Computed values

formula  symmetry  system  method  remark  result
tetragonal Mo8Nb  I4/mmm  -  GGA-PBEsol  -  density of states N(E) averaged over approximately EF ± 0.2 eV 0.537 states/eV per atom; Voigt–Reuss–Hill shear modulus 123.4 GPa; Young's modulus (Voigt–Reuss–Hill average) 321.2 GPa; elastic stiffness coefficient c11 484.1 GPa; elastic stiffness coefficient c12 165.6 GPa; elastic stiffness coefficient c13 160.6 GPa
(110) tetragonal Al5Ni3PtRu surface  P4mm  6.3 Å film  r²SCAN  -  density of states N(E) averaged over approximately EF ± 0.2 eV 0.476 states/eV per atom
Mo4W3Nb4  -  film, in (110) orientation,, about 9 Å thick (on the ordered crystal's own axes), with Ta for the outermost W  HSEsol  -  density of states N(E) averaged over approximately EF ± 0.2 eV 0.610 states/eV per atom
TaGeSb  -  film, in (100) orientation,, about 7 Å thick (on the ordered crystal's own axes), with Nb for the outermost Ta  HSE  -  density of states N(E) averaged over approximately EF ± 0.2 eV 0.616 states/eV per atom
monoclinic SnHfSe2Te2  C2/m  -  r2SCAN-L  doubtful: it relaxed to a cell whose proportions differ from the given one's by over 8%  density of states N(E) averaged over approximately EF ± 0.2 eV 0.303 states/eV per atom
(110) tetragonal Ir2FeTi3 surface  P4/mmm  4.1 Å film  r2SCAN+SOC  -  density of states N(E) averaged over approximately EF ± 0.2 eV 1.003 states/eV per atom; max. atomic spin moment ms 2.688 μB; maximum absolute site-resolved orbital moment m_orb 0.071 μB
(101) tetragonal MoTi4N4 surface  I4/m  10.7 Å film  WC  -  density of states N(E) averaged over approximately EF ± 0.2 eV 0.553 states/eV per atom
tetragonal InIr2Nb2  P4/mbm  -  r2SCAN+D3(BJ)+SOC  -  density of states N(E) averaged over approximately EF ± 0.2 eV 0.511 states/eV per atom
Pt6Cu5As  Immm  (001) surface, 17.6 Å film  BEEF-vdW  -  density of states N(E) averaged over approximately EF ± 0.2 eV 0.447 states/eV per atom
(001) orthorhombic AuPd2Zr2 surface  Cmcm  7.3 Å film  GGA-PBEsol  -  density of states N(E) averaged over approximately EF ± 0.2 eV 0.793 states/eV per atom
trigonal AsTe2  P-3m1  -  PBEsol+D3(BJ)  -  density of states N(E) averaged over approximately EF ± 0.2 eV 0.670 states/eV per atom
rhombohedral In3Te2  R-3m  -  HISS  -  density of states N(E) averaged over approximately EF ± 0.2 eV 0.259 states/eV per atom